First-principles data

* RuO₂(ads) → RuO(ads) + O(ads) on RuAl(110) with mixed Al/Ru termination: harmonic transition-state theory on r²SCAN+rVV10//rev-vdW-DF2 (remark: the same calculation in rev-vdW-DF2 missed its lab check on barriers; the slab's lower magnetic state isn't used) log10 of the forward rate constant in s⁻¹ (200 °C) 8.8, log10 of the forward rate constant in s⁻¹ (300 °C) 9.5, log10 of the forward rate constant in s⁻¹ (400 °C) 10.1, log10 of the backward rate constant in s⁻¹ (300 °C, per site at unit coverages) 7.2, log10 of the reaction probability per collision from the gas (300 °C) 0.0
* CH₃CH(CH₃)OH* decomposition to CH₃C(CH₃)OH* + H* over Rh(111) in the presence of coadsorbed ethylcyclopentadienyl (EtCp) at 1.9 nm⁻², periodic surface cell of 1.57 square nanometres: harmonic transition-state theory on optB88-vdW//rev-vdW-DF2 (remark: the same calculation in rev-vdW-DF2 missed its lab check on clean surfaces' barriers; may be too fast, as any rise to the separated fragments isn't counted) log10 of the forward rate constant in s⁻¹ (200 °C) 5.1, log10 of the forward rate constant in s⁻¹ (300 °C) 6.5, log10 of the forward rate constant in s⁻¹ (400 °C) 7.5
* the reaction N2H4* → 2 NH2* on Mo(110) precovered with 1.8 CH2CHCHCH2 per nm², 1.12 nm² cell: harmonic transition-state theory on RPBE//rev-vdW-DF2 (remark: the layer has a lower arrangement that the search missed) log10 of the forward rate constant in s⁻¹ (200 °C) 11.4, log10 of the forward rate constant in s⁻¹ (300 °C) 11.7, log10 of the forward rate constant in s⁻¹ (400 °C) 11.9, log10 of the backward rate constant in s⁻¹ (300 °C, per site at unit coverages) -14.2
* H loss from cyclic CH₂CH₂CH₂CH₂CH₂* to cyclic CH₂CH₂CH₂CH₂CH* and adsorbed H on Si-terminated Mo₅Si₃(110): harmonic transition-state theory on optB88-vdW//rev-vdW-DF2 (remark: the same calculation in rev-vdW-DF2 missed its lab check on barriers) log10 of the forward rate constant in s⁻¹ (200 °C) 0.8, log10 of the forward rate constant in s⁻¹ (300 °C) 2.7, log10 of the forward rate constant in s⁻¹ (400 °C) 4.0, log10 of the backward rate constant in s⁻¹ (300 °C, per site at unit coverages) 1.9, log10 of the reaction probability per collision from the gas (300 °C) -8.4
* the reaction Ru(C2H5)Cp(CO)2* → Ru(C2H4)Cp(CO)2* + H* on Ru(10-15) precovered with 8.9 NH per nm², 1.69 nm² cell: harmonic transition-state theory on optB88-vdW//rev-vdW-DF2 (remark: the same calculation in rev-vdW-DF2 missed its lab check on clean surfaces' barriers; may be too fast, as any rise to the separated fragments isn't counted) log10 of the forward rate constant in s⁻¹ (200 °C) 4.9, log10 of the forward rate constant in s⁻¹ (300 °C) 6.2, log10 of the forward rate constant in s⁻¹ (400 °C) 7.1, log10 of the reaction probability per collision from the gas (300 °C, if the layer doesn't block it) -0.6
* bond-breaking step CH₃OH* → CH₃O* + hydrogen adatom on iridium (111) with a preadsorbed CH₂CHCH₂ density of 2.9 nm⁻², periodic surface cell of 1.03 square nanometres: harmonic transition-state theory on optB88-vdW//rev-vdW-DF2 (remark: the same calculation in rev-vdW-DF2 missed its lab check on clean surfaces' barriers) log10 of the forward rate constant in s⁻¹ (200 °C) 7.1, log10 of the forward rate constant in s⁻¹ (300 °C) 7.8, log10 of the forward rate constant in s⁻¹ (400 °C) 8.4, log10 of the backward rate constant in s⁻¹ (300 °C, per site at unit coverages) 8.2
* reaction AlH2(Me-amd)* → AlH2* + Me-amd* on Al/Cu-terminated θ-CuAl2(101), Me-amd: N,N'-dimethylacetamidinate: harmonic transition-state theory on RPBE//rev-vdW-DF2 log10 of the forward rate constant in s⁻¹ (200 °C) 10.5, log10 of the forward rate constant in s⁻¹ (300 °C) 11.0, log10 of the forward rate constant in s⁻¹ (400 °C) 11.4, log10 of the backward rate constant in s⁻¹ (300 °C, per site at unit coverages) 10.7, log10 of the reaction probability per collision from the gas (300 °C) -7.2
* reaction Ti(CH3)2Cp2* + H* → Ti(CH3)Cp2* + CH4* on Si-terminated C54-TiSi2(111) precovered with 13.2 H per nm², periodic surface cell of 1.82 square nanometres: harmonic transition-state theory on rev-vdW-DF2 (remark: this method missed its lab check on clean surfaces' barriers; the surface itself rearranges; the layer rearranges into a lower form than its reference; the layer has a lower arrangement that the search missed; the search may have missed a lower arrangement of the layer; may include a further rebuilding of the surface; only an estimate, as no saddle converged; may be too fast, as any rise to the separated fragments isn't counted) log10 of the forward rate constant in s⁻¹ (200 °C, per site at unit coverages) 1.7, log10 of the forward rate constant in s⁻¹ (300 °C, per site at unit coverages) 3.7, log10 of the forward rate constant in s⁻¹ (400 °C, per site at unit coverages) 5.0
* HF dissociation (HF* → F* + H*) on NbSi₂(101̄2), Si terminated, at a F precoverage of 16.3 per nm², periodic surface cell of 1.53 square nanometres: harmonic transition-state theory on rev-vdW-DF2 (remark: this method missed its lab check on clean surfaces' barriers; the surface itself rearranges; the layer has a lower arrangement that the search missed; the barrier may be too high, as the path starts above the reactants' lowest state; the layer rearranges into a higher form than its reference, and a lower one may exist; may include a further rebuilding of the surface) log10 of the forward rate constant in s⁻¹ (200 °C) 0.3, log10 of the forward rate constant in s⁻¹ (300 °C) 2.2, log10 of the forward rate constant in s⁻¹ (400 °C) 3.6
* PH₂(ads) → PH(ads) + H(ads) on Al-terminated NiAl(100): harmonic transition-state theory on optB88-vdW//rev-vdW-DF2 (remark: the same calculation in rev-vdW-DF2 missed its lab check on barriers) log10 of the forward rate constant in s⁻¹ (200 °C) 7.2, log10 of the forward rate constant in s⁻¹ (300 °C) 8.2, log10 of the forward rate constant in s⁻¹ (400 °C) 9.0, log10 of the backward rate constant in s⁻¹ (300 °C, per site at unit coverages) 0.3
* reaction Ni(acac)2* → Ni(acac)* + acac* on Ni/Si-terminated NiSi(111) precovered with 7.8 Ni per nm², 1.54 nm² cell, acac: acetylacetonate: harmonic transition-state theory on r²SCAN+rVV10//rev-vdW-DF2 (remark: the same calculation in rev-vdW-DF2 missed its lab check on clean surfaces' barriers; the surface itself rearranges; DFT didn't follow the whole path; may be too fast, as any rise to the separated fragments isn't counted) log10 of the forward rate constant in s⁻¹ (200 °C) 0.8, log10 of the forward rate constant in s⁻¹ (300 °C) 3.0, log10 of the forward rate constant in s⁻¹ (400 °C) 4.6, log10 of the reaction probability per collision from the gas (300 °C) 0.0
* the reaction MoOBr2* → MoBr2* + O* on Mo/Si-terminated tetragonal MoSi2(110): harmonic transition-state theory on RPBE//rev-vdW-DF2 log10 of the forward rate constant in s⁻¹ (200 °C) 4.8, log10 of the forward rate constant in s⁻¹ (300 °C) 6.3, log10 of the forward rate constant in s⁻¹ (400 °C) 7.3, log10 of the backward rate constant in s⁻¹ (300 °C, per site at unit coverages) 7.2
* reaction Co(iPr-dad)2* → Co(iPr-dad)* + iPr-dad* on Co/Si-terminated CoSi(100) precovered with 15.4 Si per nm², 1.56 nm² cell, iPr-dad: 1,4-diisopropyl-1,4-diazabutadiene: harmonic transition-state theory on rev-vdW-DF2 (remark: this method missed its lab check on clean surfaces' barriers; the surface itself rearranges; an adsorbed state may be short-lived; the barrier may be far too high, as the path may not begin at the reactant's lowest pose; the layer is metastable; only an estimate, as no saddle converged) log10 of the forward rate constant in s⁻¹ (200 °C) 6.3, log10 of the forward rate constant in s⁻¹ (300 °C) 7.2, log10 of the forward rate constant in s⁻¹ (400 °C) 7.8
* surface reaction Al(CH₃)₂BrCl* → Al(CH₃)BrCl* + CH₃* over Al-terminated D0_23-ZrAl₃(110): harmonic transition-state theory on optB88-vdW//rev-vdW-DF2 (remark: the same calculation in rev-vdW-DF2 missed its lab check on barriers) log10 of the forward rate constant in s⁻¹ (200 °C) 0.0, log10 of the forward rate constant in s⁻¹ (300 °C) 2.1, log10 of the forward rate constant in s⁻¹ (400 °C) 3.6, log10 of the backward rate constant in s⁻¹ (300 °C, per site at unit coverages) -1.4
* SiH₃N(CH₃)₂* → SiH₂N(CH₃)₂* + H* over Si-terminated CoSi₂(111) in the presence of 3.6 CO per nm², periodic surface cell of 1.12 square nanometres: harmonic transition-state theory on rev-vdW-DF2 (remark: this method missed its lab check on clean surfaces' barriers; may be too fast, as any rise to the separated fragments isn't counted) log10 of the forward rate constant in s⁻¹ (200 °C) 5.8, log10 of the forward rate constant in s⁻¹ (300 °C) 6.9, log10 of the forward rate constant in s⁻¹ (400 °C) 7.6
* Al–Cl scission step Al(N(CH₃)₂)2Cl* → Al(N(CH₃)₂)2* + Cl* on the Al/Cu termination of η2-CuAl(001) (axes b < c < a): harmonic transition-state theory on rev-vdW-DF2 (remark: this method missed its lab check on barriers) log10 of the forward rate constant in s⁻¹ (200 °C) 3.2, log10 of the forward rate constant in s⁻¹ (300 °C) 4.9, log10 of the forward rate constant in s⁻¹ (400 °C) 6.1, log10 of the backward rate constant in s⁻¹ (300 °C, per site at unit coverages) 5.7, log10 of the reaction probability per collision from the gas (300 °C) 0.0